With DFT-r2SCAN, we obtain for the (10-12) facet of HfSc (#187) a surface energy per unit area of 1.69 J/m^2.

Calculations on the (210) facet of NbNiSi (#62) (treated as non-magnetic) with DFT-r2SCAN yield a surface energy per unit area of 2.35 J/m^2.

With DFT-r2SCAN, we obtain for the (10-11) facet of Ni4ScSi (#194) (treated as non-magnetic) a surface energy per unit area of 1.94 J/m^2.

Calculations on the (10-11) surface of Ti2P3 (P63/mmc) with DFT-r2SCAN yield a surface energy per unit area of 1.08 J/m^2.

Calculations on the (102) facet of chalcopyrite BCuS2 with DFT-r2SCAN yield a surface energy per unit area of 0.46 J/m^2.

Calculations on the (1-10) facet of La4O16PV3 (#1) with DFT-r2SCAN yield a surface energy per unit area of 0.55 J/m^2.

With DFT-r2SCAN, we obtain for the (100) facet of B2KNaO10Te2 (#33) a surface energy per unit area of 0.84 J/m^2.

With DFT-r2SCAN, we obtain for the (111) facet of AsB2BiO6 (#198) a surface energy per unit area of 0.32 J/m^2.

With DFT-r2SCAN, we obtain for the (001) facet of AsBCaO5 (#15) a surface energy per unit area of 0.60 J/m^2.

With DFT-r2SCAN, we obtain for the (001) facet of BaCu5Si3 (#63) a surface energy per unit area of 1.16 J/m^2.

Calculations on the (112) facet of Na2O4Re (#139) with DFT-r2SCAN (remark: perhaps lowered by a distortion) yield a surface energy per unit area of 0.61 J/m^2.

Calculations on the (100) facet of HgPb3 (#221) with DFT-r2SCAN yield a surface energy per unit area of 0.36 J/m^2.

Calculations on the (001) facet of Cu2S4ScY (#11) with DFT-r2SCAN yield a surface energy per unit area of 0.56 J/m^2.

Calculations on the (01-1) facet of SSe5 (#1) with r2SCAN+rVV10 yield a surface energy per unit area of 0.22 J/m^2.

Calculations on the (11-20) facet of sudburyite (PdSb) with DFT-r2SCAN yield a surface energy per unit area of 0.78 J/m^2.

Calculations on the (01-12) facet of B2Ba2CaN4 (#166) with r2SCAN+rVV10 yield a surface energy per unit area of 1.19 J/m^2.

Calculations on the (103) surface of Ta4Re4C (P4/mmm) with DFT-r2SCAN yield a surface energy per unit area of 3.43 J/m^2.

Calculations on the (101) facet of S2Sb2Se (#12) with r2SCAN+rVV10 yield a surface energy per unit area of 0.24 J/m^2.

With DFT-r2SCAN, we obtain for the (10-14) facet of Ba3BeO4 (#167) a surface energy per unit area of 0.59 J/m^2.

Calculations on the (0001) facet of Hg3Na16Te8 (#166) with r2SCAN+rVV10 yield a surface energy per unit area of 0.26 J/m^2.

With r2SCAN+U+rVV10, we obtain for the (100) facet of CuNb2O6 (#14) a surface energy per unit area of 1.12 J/m^2.

With r2SCAN+D4, we obtain for the (001) facet of Hf4Po2Ti (#139) a surface energy per unit area of 0.16 J/m^2.

Calculations on the (111) facet of Hf3O8Pb (#3) with DFT-r2SCAN yield a surface energy per unit area of 1.30 J/m^2.

With DFT-r2SCAN, we obtain for the (0001) surface of In3Hf6N4 (P-6m2) a surface energy per unit area of 0.60 J/m^2.